second intermediate in the aqueous cleavage of the B-O bond of B(OH)2-OSi(OH)3 (a cluster model of borosilicate glass) by H2O2 (keeping its O-O bond), 3 further explicit waters, etchant at 1 mol/L, associative path; at this point: adduct by B3LYP-D4/C-PCM -> distance between the central B and the leaving O 1.662 Å
third transition state in the aqueous cleavage of the B-O bond of B(OH)2-OSi(OH)3 (a cluster model of borosilicate glass) by H2F3⁻, 3 further explicit waters, etchant at 1 mol/L, associative path; at this point: B-O breaks by B3LYP-D4/C-PCM -> distance between the central B and the leaving O 1.939 Å, magnitude of the imaginary vibrational frequency 188 cm⁻¹
first transition state in the aqueous cleavage of the B-O bond of [B(OH)3-OSiH3]⁻ (a cluster model of borosilicate glass) by H3PO4, 3 further explicit waters, etchant at 1 mol/L, dissociative path; at this point: B-O breaks by B3LYP-D4/C-PCM -> distance between the central B and the leaving O 1.813 Å, magnitude of the imaginary vibrational frequency 150 cm⁻¹
first transition state in the aqueous cleavage of the B-O bond of [B(OH)3-OH]⁻ by HF, 3 further explicit waters, etchant at 1 mol/L, dissociative path; at this point: B-O breaks by B3LYP-D4/C-PCM -> distance between the central B and the leaving O 1.921 Å, magnitude of the imaginary vibrational frequency 222 cm⁻¹
the intermediate in the aqueous cleavage of the B-O bond of [BF2(OH)-OH]⁻ by HF, 3 further explicit waters, etchant at 1 mol/L, dissociative path; at this point: with the bond broken and nothing in its place by B3LYP-D4/C-PCM -> distance between the central B and the leaving O 2.501 Å
third transition state in the aqueous cleavage of the B-O bond of B(OH)2-OSi(OH)3 (a cluster model of borosilicate glass) by HCl, 3 further explicit waters, etchant at 1 mol/L, its parts already together, associative path; at this point: B-O breaks by B3LYP-D4/C-PCM -> distance between the central B and the leaving O 1.985 Å, magnitude of the imaginary vibrational frequency 219 cm⁻¹
second transition state in the aqueous cleavage of the B-O bond of [B(OH)3-OSiH3]⁻ (a cluster model of borosilicate glass) by HF2⁻, 3 further explicit waters, etchant at 1 mol/L, dissociative path; at this point: B-F forms by B3LYP-D4/C-PCM (remark: continuum solvation is poor at so high a charge) -> distance between the central B and the leaving O 3.704 Å, magnitude of the imaginary vibrational frequency 244 cm⁻¹, incipient B–F bond length 1.931 Å, bond angle between the attacking and departing groups 38 degrees
the transition state of the gas-phase ligand exchange Rh(acac)3 + BH3 → RhH(acac)2 + BH2OC(CH3)(CHC(CH3)(O)), singlet path, step 1 of 2; acac: acetylacetonate by ωB97X-D3(BJ) -> separation of the boron and oxygen atoms between which the reaction forms a bond 1.55 Å, Mayer bond order of the B–O bond formed in the reaction 0.62
second intermediate in the aqueous cleavage of the B-O bond of BF2-OSi(OH)3 (a cluster model of borosilicate glass) by H3PO4, 3 further explicit waters, etchant at 1 mol/L, associative path; at this point: adduct by B3LYP-D4/C-PCM -> distance between the central B and the leaving O 1.537 Å
intermediate minimum on the potential energy surface for the gas-phase ligand exchange Ta(CH$_3$O)$_5$ + BH$_3$ → TaH(CH$_3$O)$_4$ + BH$_2$OCH$_3$, spin multiplicity 1, containing both the breaking and the forming bonds by ωB97X-D3(BJ) -> separation of the boron and oxygen atoms between which the reaction forms a bond 1.53 Å, Mayer bond order of the B–O bond formed in the reaction 0.67
gas-phase reaction BCl$_3$ + CH$_3$CH(CH$_3$)OH → BCl$_2$OCH(CH$_3$)$_2$ + HCl by ωB97X-D3(BJ) -> length of the new boron–oxygen bond in the first reaction product 1.33 Å, first-product Mayer bond order for the newly created B–O bond 1.49, Hirshfeld charge of B in the first product 0.20 e, d(H–Cl) of the new bond in the second product 1.28 Å, Mayer bond index for the H-Cl bond formed in the second product 0.99
first intermediate in the aqueous cleavage of the B-O bond of B(OH)F-OSi(OH)3 (a cluster model of borosilicate glass) by water, 3 further explicit waters, in pure water, associative path; at this point: adduct by B3LYP-D4/C-PCM -> distance between the central B and the leaving O 1.431 Å
intermediate in the aqueous cleavage of the B-O bond of [B(OH)3-OSiH3]⁻ (a cluster model of borosilicate glass) by acid hydrolysis with H3O⁺, 3 further explicit waters, etchant at 1 mol/L, dissociative path; at this point: with the bond broken and nothing in its place by B3LYP-D4/C-PCM -> distance between the central B and the leaving O 4.109 Å
reactant complex of the gas-phase ligand exchange Cu(dmap)2 + BH3 → CuH(dmap) + BH2OCH(CH2N(CH3)2)(CH3), doublet; dmap: 1-dimethylamino-2-propoxide by ωB97X-D3(BJ) -> separation of the boron and oxygen atoms between which the reaction forms a bond 1.56 Å, Mayer bond order of the B–O bond formed in the reaction 0.60
the first transition state in the aqueous cleavage of the B-O bond of B(OH)2-OB(OH)2 (a cluster model of B2O3) by HF, 3 further explicit waters, etchant at 1 mol/L, associative path; at this point: B-F forms and H transfer by B3LYP-D4/C-PCM -> distance between the central B and the leaving O 1.397 Å, magnitude of the imaginary vibrational frequency 321 cm⁻¹, incipient B–F bond length 2.003 Å, bond angle between the attacking and departing groups 97 degrees
third transition state in the aqueous cleavage of the B-O bond of B(OH)F-OSi(OH)3 (a cluster model of borosilicate glass) by HF, 3 further explicit waters, etchant at 1 mol/L, associative path; at this point: B-O breaks by B3LYP-D4/C-PCM -> distance between the central B and the leaving O 2.206 Å, magnitude of the imaginary vibrational frequency 87 cm⁻¹
intermediate in the aqueous cleavage of the B-O bond of [B(OH)3-OH]⁻ by HF, 3 further explicit waters, etchant at 1 mol/L, dissociative path; at this point: with the bond broken and nothing in its place by B3LYP-D4/C-PCM -> distance between the central B and the leaving O 3.584 Å
product complex of the gas-phase ligand exchange Rh(acac)(cod) + BH3 → RhH(cod) + BH2OC(CH3)(CHC(CH3)(O)), singlet; acac: acetylacetonate, cod: 1,5-cyclooctadiene by ωB97X-D3(BJ) -> separation of the boron and oxygen atoms between which the reaction forms a bond 1.44 Å, Mayer bond order of the B–O bond formed in the reaction 1.96
the second transition state in the aqueous cleavage of the B-O bond of B(OH)2-OB(OH)2 (a cluster model of B2O3) by HF, 3 further explicit waters, etchant at 1 mol/L, associative path; at this point: H transfer by B3LYP-D4/C-PCM -> distance between the central B and the leaving O 1.551 Å, magnitude of the imaginary vibrational frequency 379 cm⁻¹
second intermediate in the aqueous cleavage of the B-O bond of B(OH)2-OSi(OH)3 (a cluster model of borosilicate glass) by HCl, 3 further explicit waters, etchant at 1 mol/L, its parts already together, associative path; at this point: adduct by B3LYP-D4/C-PCM -> distance between the central B and the leaving O 1.538 Å, B–Cl bond distance (new bond) 1.962 Å, angle between the newly formed bond and the leaving-group bond 104 degrees
intermediate in the aqueous cleavage of the B-O bond of [B(OH)2F-OSiH3]⁻ (a cluster model of borosilicate glass) by water, 3 further explicit waters, in pure water, dissociative path; at this point: with the bond broken and nothing in its place by B3LYP-D4/C-PCM -> distance between the central B and the leaving O 3.429 Å
intermediate in the aqueous cleavage of the B-O bond of B(OH)2-OSi(OH)3 (a cluster model of borosilicate glass) by water (helped by NH3), 3 further explicit waters, etchant at 1 mol/L, associative path; at this point: adduct by B3LYP-D4/C-PCM -> distance between the central B and the leaving O 1.463 Å
the intermediate in the aqueous cleavage of the B-O bond of B(OH)2-OSi(OH)3 (a cluster model of borosilicate glass) by OH⁻, 3 further explicit waters, etchant at 1 mol/L, associative path; at this point: adduct by B3LYP-D4/C-PCM -> distance between the central B and the leaving O 1.471 Å
the transition state of the gas-phase ligand exchange Ir(acac)(cod) + BH3 → IrH(cod) + BH2OC(CH3)(CHC(CH3)(O)), singlet path, step 2 of 2; acac: acetylacetonate, cod: 1,5-cyclooctadiene by ωB97X-D3(BJ) -> separation of the boron and oxygen atoms between which the reaction forms a bond 1.49 Å, Mayer bond order of the B–O bond formed in the reaction 0.84
second transition state in the aqueous cleavage of the B-O bond of B(OH)2-OSi(OH)3 (a cluster model of borosilicate glass) by HF with acetic acid, 3 further explicit waters, etchant at 1 mol/L, its parts already together, associative path; at this point: H transfer by B3LYP-D4/C-PCM -> distance between the central B and the leaving O 1.444 Å, magnitude of the imaginary vibrational frequency 641 cm⁻¹
gaseous B(OEt)⁻, doublet, in loosely held pieces, anion of: ethoxoboron by ωB97X-D3(BJ) -> d(B–O) 1.238 Å
first transition state in the aqueous cleavage of the B-O bond of B(OH)2-OSi(OH)3 (a cluster model of borosilicate glass) by water (helped by H2SO4), 3 further explicit waters, etchant at 1 mol/L, its parts already together, associative path; at this point: B-O forms by B3LYP-D4/C-PCM -> distance between the central B and the leaving O 1.422 Å, magnitude of the imaginary vibrational frequency 206 cm⁻¹, incipient B–O bond length 2.040 Å, bond angle between the attacking and departing groups 99 degrees